{"compound": "Al1 Ir1 Mg1 Ti1", "space_group": "No. 216", "system": "+1.6% biaxial strain in the (001) plane", "method": "HSE06", "calculated lowest direct band-gap energy E_dir [eV]": 1.795}
{"compound": "Sc2 Si1", "space_group": "No. 164", "method": "HSE06+D3(BJ)", "calculated band gap [eV]": 0.00}
{"compound": "YTlSe2", "space_group": "P63/mmc", "system": "+2% biaxial strain in the (0001) plane", "method": "r²SCAN", "E_strained − E_unstrained [meV atom⁻¹]": 5.803, "average in-plane stress (σ_xx + σ_yy)/2 (tensile > 0) [GPa]": 1.559}
{"compound": "Hg1 Li2 S2 Se2 Si1", "space_group": "No. 5", "method": "HSE06", "calculated band gap [eV]": 2.46}
{"compound": "Al1 B1 Ga1 P3", "space_group": "No. 156", "method": "evGW0@r2SCAN", "calculated lowest direct band-gap energy E_dir [eV]": 2.126}
{"compound": "Cr2 Pd1", "space_group": "No. 129", "system": "at 2 GPa", "method": "r²SCAN", "lowest optical-branch frequency at the BZ center (negative for an imaginary mode) [cm^-1]": 93.82}
{"compound": "Bi3 O4 Se2 Y1", "space_group": "No. 38", "system": "-0.5% biaxial strain in the (001) plane", "method": "LDA", "calculated band gap [eV]": 1.31}
{"compound": "Cs1 Sb1 Zn1", "space_group": "No. 194", "method": "LDA", "cell volume per atom [Å³ per atom]": 33.5}
{"compound": "Sn5C3Ge2", "space_group": "I-4m2", "method": "HISS", "calculated band gap [eV]": 0.00}
{"compound": "Ge1 Zn1", "space_group": "No. 36", "method": "LDA", "E_form [eV/atom]": 0.24}
{"compound": "Ag1 La1 Mg1 P2", "space_group": "No. 156", "method": "MVS", "electron effective mass m* [m_0]": 0.58}
{"compound": "Ba2SrZn", "space_group": "P4mm", "method": "vdW-DF3-opt2", "cell volume per atom [Å³ per atom]": 43.0}